Task: estimate the GGA-PBEsol result for orthorhombic MnW₃B₈ (Fmmm, orthorhombic) (remark: not the ground state).
Answer: density of states within about 0.4 eV of the Fermi level 0.449 states/eV per atom, spin polarisation near the Fermi level 9.00 %, shear modulus (Hill average) 150.9 GPa, Young's modulus (Hill average) 388.0 GPa, highest zone-centre vibration of the computed cell 879.5 cm⁻¹ and largest spin moment on one atom 2.846 μB

Task: estimate the SG4 result for tetragonal AgAlSiO₄ (I4̄, tetragonal).
Answer: volume 13 Å³/atom

Task: estimate the vdW-DF3-opt1 result for tetragonal LiAgB₂O₄ (I4̄, tetragonal).
Answer: calculated band gap 2.6 eV

Task: estimate the r²SCAN result for Pt2Cu3Al3 (P-62m).
Answer: resistivity from phonons at 300 K (in the basal plane) 11.16 μΩ cm, resistivity from phonons at 300 K (along c) 13.55 μΩ cm, electron-phonon coupling constant λ 0.324 and electrons' mean free path at 300 K 13.18 nm

Q: What does GGA-PBEsol give for MgCdSi2As4 (I-4) (remark: doubtful)?
A: The static dielectric constant is 14.

Task: estimate the r2SCAN+D3(BJ)-ATM result for tetragonal Y₂MoNbSi₂ (P4̄m2, tetragonal).
Answer: volume 20 Å³/atom

Q: What does GGA-PBEsol give for monoclinic La₃Bi₆SbAs₂ (C2/m, monoclinic) (ε_biax = +0.5% in the (010) plane)?
A: The volume is 28 Å³/atom.

Q: What does TASK give for trigonal GaB₂NAs₂ (P3m1, trigonal)?
A: The calculated smallest direct gap is 0.552 eV.